| Formula | System | Functional | Remark | Relative energy of the final state (zero: separated neutral dangling bond and H2O gas molecule) [eV] |
|---|---|---|---|---|
| threefold-coordinated Ge atom with three O neighbors and a dangling bond in the vicinity of the nitrided-GeO2/Ge(001) interface | 5.1 Å into the amorphous GeO2 from interface 1, total charge 0, reaction: Ge• + H2O → Ge-OH + H | HSE06 | one path at one site in one model; the released atom ends up bonded, not free; an end point may not be fully relaxed; the path dips below its end; not checked against measurements | 0.01 |